Q: What does transition-state theory on optB88-vdW//r2SCAN+rVV10 give for the reaction BuSH → C4H9S* + H* (by C-H scission; BuSH = butanethiol) on bare Ir(111) surface (supercell area 1.02 nm², p_gas = 10 Pa) (remark: r2SCAN+rVV10 missed its lab check on sticking probabilities; with estimated vibrations)?
A: The log10 of the rate constant of the reaction from the adsorbed state in s⁻¹ (250 °C) is 5.5.

Q: What does GGA-PBEsol give for the band of the bend of OH bonded to Si (mixed with the Si-O stretch of OH bonded to Si; motion of the slab's own bonds; the 3rd highest in wavenumber of 3 such; one mode per cell) at the reacting site before the step O-H* + O-SiMe2(NMe2)* → (O)2SiMe2* + HNMe2 (earlier: SiMe2(NMe2)2 binds at O-H and loses NMe2 as HNMe2) on amorphous SiO2 surface with 4.1 OH groups per nm² (simulation cell of 1.5 nm²) (remark: such values missed their lab check in r2SCAN+rVV10; one small patch, and a learned potential made the glass)?
A: The harmonic wavenumber is 1054 cm-1.

Task: estimate the r2SCAN+rVV10 result for wz-AlN:Li,Hf with 12.5% Li and 25% Hf as percentages of all cation sites (fully relaxed, single Al30Hf12Li6N48 SQS).
Answer: static permittivity perpendicular to c (at fixed strain) 9.27 and static permittivity along c (at fixed strain) 16.76

Q: What does PBEsol ΔSCF on r2SCAN+rVV10 geometries give for an O atom (in ClMoO2; bonded to Mo, and to Ti of the surface) of the adsorbed product of the step MoO2Cl2 → MoO2Cl* + Cl* on clean rutile TiO2(110) surface (surface coverage 0.87 nm⁻²) (remark: its lab check passed, but had no case like this; the product may have lower forms)?
A: The core-level O 1s binding energy (from the vacuum level of the adsorbate-free surface, calibrated to one measured line) is 536.31 eV and the core-level O 1s binding-energy shift (relative to the substrate's own line) is 0.20 eV.

Task: estimate the RPBE result for the manganese–vacancy pair (Mn_Ru–V_Ru) in ruthenium metal (Ru) (at the lowest point of the migration energy curve) (remark: a rival form or path lies close; the same calculation in PBEsol missed its lab check).
Answer: lowest principal value of the elastic dipole (positive if it expands the crystal) -10.2 eV, middle principal value of the elastic dipole (positive if it expands the crystal) -9.6 eV and highest principal value of the elastic dipole (positive if it expands the crystal) -7.6 eV

Task: estimate the r2SCAN+rVV10//rev-vdW-DF2 result for SiI2N(CH3)2(a) → SiIN(CH3)2(a) + I(a) on the Si-terminated (112) face of the tetragonal polymorph of MoSi2 (remark: the same calculation in rev-vdW-DF2 missed its lab check; the saddle has no imaginary mode on a rigid slab).
Answer: activation barrier from the adsorbed reactant 0.04 eV

Q: What does rev-vdW-DF2//r2SCAN+rVV10 give for the reaction SiH2Cl2(g) → SiHCl2* + H* (dissociative adsorption) at two neighbouring rebonded atoms at a step's foot (bare Si and bare Si) on otherwise H-passivated Si(001)-2×1 surface with rebonded SB steps (surface supercell of 4.73 nm²) (remark: r2SCAN+rVV10 missed its lab check on barriers; a barrierless path may exist)?
A: The activation barrier (from the adsorbed state) is -0.08 eV, the transition-state energy (relative to the separated reactants) is -0.48 eV, the reverse barrier is 2.17 eV and the overall barrier (largest rise from any state to a later one) is 0.00 eV.

Task: estimate the r²SCAN result for an H atom (neighbours Zn at 1.76 Å (which has 3 O), In at 1.89 Å (4 O); nearest O at 2.76 and 2.82 Å) at an O vacancy holding one H (charge +1; as H on metal; the missing O was bonded to 2 In, 1 Ga and 1 Zn; nearest metals In at 2.0 Å, Zn at 2.1 Å, Ga at 2.2 Å, In at 2.8 Å and Zn at 3.2 Å) in amorphous InGaZnO4 (a-InGaZnO4) (remark: such values missed their lab check, which had only other elements; a learned potential made the glass).
Answer: quadrupole coupling C_Q of ²H 0.046 MHz and field-gradient asymmetry η 0.49

Task: estimate the a collision-limit estimate on PBE0-D3(BJ) result for the gas-phase reaction Ta(NtBu)Br3 → Ta(NtBu)Br2 + Br (remark: not checked against measurements).
Answer: log10 of an upper bound on the high-pressure rate constant in s⁻¹ (200 °C) -27.4, log10 of an upper bound on the high-pressure rate constant in s⁻¹ (300 °C) -19.5 and log10 of an upper bound on the high-pressure rate constant in s⁻¹ (400 °C) -14.0

Task: estimate the r²SCAN result for α-titanium in P63/mmc (relaxed using the r2SCAN functional) (remark: the lattice has imaginary phonons at 295 K in one or more functionals).
Answer: mean Fermi velocity 3.73 ×10⁵ m/s

Q: What does HSE give for a nitrogen dopant on an oxygen site in α-aluminium oxide (charge 0, spin 1/2, about C2 symmetry, nucleus: O with 4 Al at 1.86 to 1.97 Å, 2.87 Å from the atom with the most spin, mean of 2 alike)?
A: The principal ¹⁷O hyperfine value (smallest in size) is -0.99 MHz, the principal ¹⁷O hyperfine value (middle in size) is -1.01 MHz, the principal ¹⁷O hyperfine value (largest in size) is -8.19 MHz and the core-polarization part of the isotropic ¹⁷O hyperfine coupling is 1.68 MHz.

Task: estimate the DD-PBE0 on HSE06 geometries result for the NV center (N_C–V_C) in cubic diamond (carbon) (charge -1, spin 1, about C3v symmetry, nucleus: C with 4 C at 1.54 to 1.56 Å, 2.45 Å from the atom with the most spin, mean of 6 alike).
Answer: isotropic ¹³C hyperfine coupling a 14.5 MHz, axial ¹³C hyperfine coupling b (A∥ = a + 2b) 1.91 MHz and net spin on the atom (in its Voronoi cell) 0.030 electrons